Simulation summary

At the HSE06 on r2SCAN geometries level, ordered As-for-Si substitution (1 per 32 Si sites) in elemental silicon (space group Fd-3m, no. 227) (neutral Si31As cell of symmetry I-43m, in tension along [111], other stresses relaxed) (remark: not checked against measurements; a rough estimate, from a coarse k-mesh; earlier instabilities weren't tested) shows an ideal tensile strength (estimated at r2SCAN's peak strain) of 20.0 GPa.

According to r2SCAN+rVV10, a 180° ferroelectric domain wall lying in the (11-20) plane of wurtzite SiC (the armchair inversion boundary, at -2% biaxial strain across the polar axis) (remark: this method missed its lab check) has an expansion across the wall of 3 pm.

According to r2SCAN on r2SCAN+rVV10 geometries, an unsupported (011) nanosheet comprising 12 cationic layers of orthorhombic Pca21-Hf0.5Zr0.5O2 (polar axis c, Hf and Zr in alternate planes, 1×2 cell, with 1 × (O²⁻ added on the positive face and O²⁻ taken off on the negative face) per 75 Å² cell) (remark: not checked against measurements; rough, as the bare film leaves this phase) has an energy change from the bare film (per pair of charges put on the faces, negative if favorable) of 1.297 eV.

According to rev-vdW-DF2, CCHCHCCHC adsorbed on Rh(111) precovered with 4.0 N per nm² (1.01 nm² cell) (remark: this method missed its lab check on clean surfaces; the layer rearranges into a higher form than its reference, and a lower one may exist) has a formation energy (against CH4(g) and H2(g)) of 7.01 eV and a change in adsorption energy from the clean surface (positive if weaker) of 0.88 eV.

At the B3LYP-D4/C-PCM with no outer waters level, [Cu(C2H7NO)(OH)] in aqueous solution (linear, singlet, ligand bound by 1 amine N, protonated at alcohol O; ligand, in any protonation state: ethanolamine) shows a O-H bond length of the most positive H of 0.968 Å, a zero-point energy of 295.3 kJ/mol and a coordination number of Cu of 2.

At the HSE06 on r2SCAN geometries level, a Ga atom (bonded to 5 O; 3.02 Å from the defect) at interstitial H (charge +1; as a hydroxyl; nearest metals Ga at 2.3 Å, Ga at 2.4 Å, Ga at 2.4 Å, Ga at 2.8 Å and Ga at 3.0 Å) in amorphous Ga2O3 (remark: such values missed their lab check; a learned potential made the glass; the sign means little, as η is near 1) shows a quadrupole coupling C_Q of ⁷¹Ga of 15.8 MHz.

According to B2GP-PLYP-D3(BJ)//ωB97X-D3(BJ), gaseous MoO2(OH) (name: hydroxodioxomolybdenum) (remark: not checked against measurements) has a vertical ionization energy of 8.91 eV, an adiabatic ionization energy of 8.70 eV, a vertical electron affinity of 1.54 eV, an adiabatic electron affinity of 1.80 eV and an anion vertical detachment energy of 1.90 eV.

According to rev-vdW-DF2//r2SCAN+rVV10, the etch step *NbF4 + *F → NbF5(g) (the Nb is an adatom, and takes F from the terrace) on Nb(110) + 3.3 F nm⁻² (terrace) (1.23 nm² cell) (remark: not checked against measurements; no saddle was found) has an activation barrier of 3.38 eV.

At the DD-PBE0 on HSE06 geometries level, an Al antisite on the N site (Al_N) in w-aluminium nitride (charge +3, spin 1/2, about C1 symmetry, nucleus: Al with 4 N at 1.84 to 1.90 Å, 4.57 Å from the atom with the most spin) (remark: this charge is never the stable one) shows a quadrupole coupling eQVzz/h of ²⁷Al of -5.38 MHz and a net spin on the atom (in its Voronoi cell) of 0.008 electrons.

At the r2SCAN+rVV10//rev-vdW-DF2 level, the reaction COOH* → CO2* + H* on Si-terminated PtSi(011) (axes b < a < c) (remark: not checked against measurements) shows a reaction energy (each species adsorbed separately) of -0.73 eV.

According to r2SCAN+rVV10//rev-vdW-DF2, Mo(NH3)I adsorbed on Mo/N-terminated β-Mo2N(001) (remark: the same calculation in rev-vdW-DF2 missed its lab check) has a formation energy (against Mo(s), HI(g), NH3(g) and H2(g)) of -2.07 eV.

According to rev-vdW-DF2, the band of the C-C stretch of CH3 bonded to C (mixed with the N-C stretch of CH3 bonded to N; 2 modes per cell) at the reacting site after the step O-H* + Hf(NEtMe)4 → O-Hf(NEtMe)3* + HNEtMe on α-cristobalite SiO2(101) with a single-silanol density of 4.9 nm⁻² (1.6 nm² cell) (remark: such values missed their lab check in r2SCAN+rVV10; the product may have lower forms) has a harmonic wavenumber (intensity-weighted mean) of 1003 cm-1.

According to r2SCAN meta-GGA, an In atom (neighbours O at 2.04, 2.12, 2.23 and 2.28 Å; H at 1.86 Å; nearest metal Zn at 3.09 Å; 1.86 Å from the defect) at an O vacancy holding two H (charge 0; as two H on metals; the missing O was bonded to 3 In and 1 Zn; nearest metals In at 1.9 Å, In at 2.5 Å, In at 2.5 Å, Zn at 2.6 Å and In at 3.6 Å) in amorphous multicomponent oxide with In, Ga and Zn cations in a mole ratio of 5:1:3 (remark: such values missed their lab check, which had only other elements; a learned potential made the glass) has a quadrupole coupling C_Q of ¹¹⁵In of -248 MHz and a field-gradient asymmetry η of 0.35.

At the harmonic transition-state theory on r2SCAN+rVV10//rev-vdW-DF2 level, CCCO* → C2* + CO* on Ru(10-15) (remark: the same calculation in rev-vdW-DF2 missed its lab check on barriers) shows a log10 of the forward rate constant in s⁻¹ (200 °C) of 11.1, a log10 of the forward rate constant in s⁻¹ (300 °C) of 11.5, a log10 of the forward rate constant in s⁻¹ (400 °C) of 11.7 and a log10 of the backward rate constant in s⁻¹ (300 °C, per site at unit coverages) of 0.7.

At the r2SCAN meta-GGA level, wurtzite AlN co-doped with Zn (12.5% of cation sites) and Si (12.5% of cation sites) (stress-free, one quasi-random Al36Zn6Si6N48 cell) (remark: the same calculation in r2SCAN+rVV10 missed its lab check) shows an electromechanical coupling kt² of 4.3 %.

According to ωB97M-V//ωB97X-D3(BJ), the gas-phase dissociation SiH3(dmae)⁺ (rearranged) → SiH2(dmae) + H⁺ (dmae: 2-dimethylaminoethoxo) (remark: not checked against measurements) has a dissociation energy at 0 K of 9.69 eV.

According to rev-vdW-DF2, Sc(MeCp) adsorbed on Al/Sc-terminated Al3Sc(111) has a shortest bond from adsorbate Sc to surface Al of 2.82 Å, a longest Sc-C bond length within the adsorbate of 2.48 Å and a longest C-C bond length within the adsorbate of 1.49 Å.

According to rev-vdW-DF2, the reaction P2* → 2 P* on Al-terminated θ-CuAl2(001) (remark: this method missed its lab check; the surface itself rearranges) has an activation barrier from the adsorbed reactant of 0.15 eV.

According to HISS, one added water molecule (whole or as two hydroxyls) in amorphous InGaZnO4 (at a site beside a void where it rests at charge 0 as two hydroxyls, with O bonded to Zn at 2.03 Å, Zn at 2.20 Å, In at 2.29 Å, and O bonded to In at 2.18 Å, In at 2.19 Å) (remark: a learned potential made the glass; not checked against measurements, and a related check on crystals missed; one site in one model) has an energy as two hydroxyls less that as the whole molecule of -0.39 eV.

According to r2SCAN meta-GGA, interstitial W in FeSi-type RuSi (space group P213) (remark: may be far off, from a poor partition) has a Bader charge of the W atom (defect charge +4) of 0.42 e and a Bader charge of the W atom (defect charge +2) of 0.55 e.

At the scalar-relativistic r2SCAN level, the Cu–Ge pair (neutral atoms, isolated) (lowest electronic state found, spin-unrestricted) shows an expectation value of S² (1.2 Å apart) of 3.76, an expectation value of S² (1.3 Å apart) of 3.76, an expectation value of S² (1.4 Å apart) of 3.76, an expectation value of S² (1.5 Å apart) of 0.76, an expectation value of S² (1.6 Å apart) of 0.76 and an expectation value of S² (1.8 Å apart) of 0.76.

At the scalar-relativistic r2SCAN level, an isolated pair of neutral Co and I atoms (lowest electronic state found, spin-unrestricted) shows an expectation value of S² (2.2 Å apart) of 2.01.

At the B2GP-PLYP-D3(BJ)//ωB97X-D3(BJ) level, the gas-phase dissociative ionization e⁻ + TaCl4(OH) → TaCl4⁺ + OH + 2 e⁻ (remark: not checked against measurements) shows a thermochemical threshold energy at 0 K of 11.46 eV.

According to r2SCAN+rVV10, one H2O molecule in amorphous SiOₓ with x = 1.5 (modelled as Si44O66) (remark: not checked against measurements; the glass is a bond-switching model) has a solution energy at the lowest site (from the free gas, negative if bound, median over 5 cells) of -0.65 eV and a solution energy at the lowest site with zero-point energy (from the free gas, negative if bound, median over 5 cells) of -0.56 eV.

At the HSE06 (relaxed in HSE06) level, interstitial O in amorphous In-Ga oxide (In:Ga = 1:5) (mean over sites) (remark: a learned potential made the glass; not checked against measurements, and a related check on crystals missed) shows a transition level below conduction band (0/-1) of 0.98 eV, a transition level below conduction band (-1/-2) of 1.77 eV, a transition level above valence band (0/-2) of 1.77 eV, a transition level above valence band (0/-1) of 2.17 eV and a transition level above valence band (-1/-2) of 1.38 eV.

According to ωB97M-V//ωB97X-D3(BJ), the gas-phase dissociation Ru(C6H6)(chd)⁻ → Ru(C6H6)⁻ + chd (chd: 1,3-cyclohexadiene) (remark: not checked against measurements; more diffuse functions might bind the anion more; the ion is at best metastable) has a dissociation energy at 0 K of 2.47 eV.

According to PBE0-D3(BJ)//ωB97X-D3(BJ), the gas-phase dissociative electron attachment e⁻ + InMe2(NEtMe) → InMe2 + NEtMe⁻ (remark: not checked against measurements) has a thermochemical threshold energy at 0 K of 2.02 eV.

At the scalar-relativistic r2SCAN level, the Li–Ta pair (neutral atoms, isolated) (lowest electronic state found, relative to the separate atoms) (remark: not checked against measurements) shows an interaction energy (0.125 Å apart) of 9209.7 eV, an interaction energy (0.15 Å apart) of 6576.1 eV, an interaction energy (0.2 Å apart) of 3636.5 eV, an interaction energy (0.25 Å apart) of 2200.0 eV, an interaction energy (0.3 Å apart) of 1431.4 eV and an interaction energy (0.35 Å apart) of 978.0 eV.

According to rev-vdW-DF2//r2SCAN+rVV10, the reaction F(g) → F(surface) on RuAl (110) surface, bare before adsorption, with 16.0 × 10¹⁴ F atoms/cm² adsorbed (1.00 nm² cell) (remark: r2SCAN+rVV10 missed its lab check; a rebuilt layer, which a real surface needn't reach; r2SCAN+rVV10's magnetism here may be an artefact) has a mean reaction energy (from zero up to this coverage) of -5.21 eV.

According to RPBE on r2SCAN geometries, the γ-line for a rigid shift of 1/3[2-1-10] on the (01-11) plane of Au-Sn compound AuSn (space group P6_3/mmc, no. 194) (between atomic planes 1.30 Å apart) (remark: not checked against measurements) has a unstable stacking fault energy (relaxed only along the normal) of 521 mJ/m².

At the r2SCAN meta-GGA level, a Zn atom (neighbours O at 1.90, 1.98 and 2.00 Å; nearest metal Zn at 2.80 Å; 1.89 Å from the defect) with the most spin in its sphere at an O vacancy holding one H (charge 0; as H on metal; the missing O was bonded to 1 In and 3 Zn; nearest metals Zn at 1.9 Å, Zn at 2.0 Å, In at 2.2 Å, Zn at 2.2 Å and Zn at 3.1 Å) in amorphous multicomponent oxide with In, Ga and Zn cations in a mole ratio of 5:1:6 (remark: not checked against measurements; a learned potential made the glass; it may ionize in a larger cell; the isotropic part lacks core polarization; this form is never the stable one in HSE06) shows an isotropic ⁶⁷Zn hyperfine coupling of 249 MHz, a principal ⁶⁷Zn hyperfine value (smallest in size) of 240 MHz, a principal ⁶⁷Zn hyperfine value (middle in size) of 242 MHz and a principal ⁶⁷Zn hyperfine value (largest in size) of 265 MHz.

At the r2SCAN+rVV10 level, a C atom (bonded to 2 F and C, and to O of the surface) of intact adsorbed hexafluorobutadiene on bare α-Al2O3(0001) (coverage 0.73 per nm²) shows a shortest bond length C-F of 1.33 Å, a longest bond length C-F of 1.36 Å, a bond length C-C of 1.51 Å, a bond length C-O (to the surface) of 1.41 Å and a height above the adsorbate-free surface's top heavy atom of 1.5 Å.